Calculated properties

BiPd [P6_3/mmc] / revPBE (remark: doubtful: it includes the strain energy of another functional's geometry) / energy relative to the Cmc21 structure: -20.78 meV/atom
lutetium oxide (Lu2O3) [R-3c] / PBEsol (remark: doubtful: it includes the strain energy of another functional's geometry) / formation energy: -3.60 eV per atom [experimental value: Lu2O3 (Ia-3): formation enthalpy -1878.2 kJ/mol (298.15 K)]
indium monosulfide (InS) [I4/mcm], at the lattice parameters of InSe / PBEsol (remark: doubtful: the gap is so narrow that the bands may be inverted) / mean electron effective mass: 0.36 electron masses [experimental value: unstrained InS (orthorhombic, Pnnm): electron mass 0.4 m_e]
RuPd2NiGe2 [P-4m2], -0.5% isotropic strain within the (001) plane / AM05 / calculated band gap: 0.00 eV
Cs2LiBiBr6 [P4/mmm] / LDA (remark: doubtful: it includes the strain energy of another functional's geometry) / formation energy: -1.56 eV per atom
cubic perovskite potassium manganese fluoride [Pm-3m] / PBE / lattice constant a: 4.234 Å / density: 3.303 g/cm³ / mean distance to the nearest neighbour: 2.293 Å [experimental value: a = 4.182 Å (cubic perovskite, X-ray diffraction), density 3.42 g/cm³ (perovskite)]
Mo4CoPtNi2 [P4/mmm] / vdW-DF / net magnetic moment: 0.11 μB per atom
GaB3N3P [Pmm2] / GFN1-xTB (tight binding) / mean electron effective mass: 0.73 electron masses
orthorhombic barium titanate, 2.5 GPa / PBEsol / lowest optical phonon at the zone centre (negative if imaginary): -64.57 cm⁻¹ / mean electronic relative permittivity: 6.306 / long-wavelength refractive index (mean over directions): 2.511 [experimental value: BaTiO3 (P4mm) at ambient pressure: electronic permittivity 5.8 (square of refractive index); BaTiO3 (orthorhombic, Amm2) at ambient pressure: refractive index 2.395 (at 589 nm, least principal value)]
HfZr4Se10 [R-3m] / PBE / density: 6.226 g/cm³ / mean distance to the nearest neighbour: 2.804 Å / lattice constant a: 4.426 Å / lattice constant c: 62.88 Å / mean distance from the Se site to its 4 nearest neighbours: 2.862 Å
RuGe [P6_3/mmc], B4-type starting model / PBE / volume: 18.8 Å³ per atom
Ba2CoMoO6 [Fm-3m] / RPBE / net magnetic moment: 0.30 μB per atom